| Crystal | Space group | Functional | Remark | Result |
|---|---|---|---|---|
| tetragonal Hf2Al(201) surface | I4/mcm | PBEsol | - | work function 3.89 eV |
| orthorhombic Ga2VO4(110) surface | Imma | r²SCAN | - | work function 3.97 eV |
| orthorhombic Zr5Rh2In4(120) surface | Pbam | r²SCAN | - | surface energy 1.62 J/m2 |
| triclinic Y7InCr8Te8O48(10-1-2) surface | P-1 | r2SCAN+U | may be polar | surface energy 1.34 J/m2 |
| rhombohedral CaC2O2N2 | R3c | r2SCAN+rVV10 | - | net magnetic moment 0.00 μB/atom |
| rhombohedral BiMgO3 | R3 | r²SCAN | - | computed band gap 1.23 eV |
| monoclinic Sr5CaO6 | C2/m | the study of doping limits (r2SCAN, against HSE06's band edges) | - | n-type doping limit below the conduction-band bottom -0.20 eV; p-type doping limit above the valence-band top 0.20 eV; lower doping limit -0.20 eV |
| In2V2O7 | C2/m | r2SCAN+U+rVV10 | - | bulk modulus 149 GPa |
| tetragonal LaNb2Ge2(105) surface | I4/mmm | r²SCAN | - | work function 3.27 eV |
| SrLaPt2P2 | P-6m2 | r²SCAN | - | shear modulus 46 GPa; Young's modulus 121 GPa |
| orthorhombic Mg2CdZn2Se5 | Imm2 | r2SCAN+rVV10 | - | density 4.57 g/cm³; energy above competing phases 21 meV/atom; cohesive energy 3.23 eV/atom |
| cubic Nd3Fe5O12 | Ia-3d | r2SCAN+U | - | formation energy -2.53 eV/atom |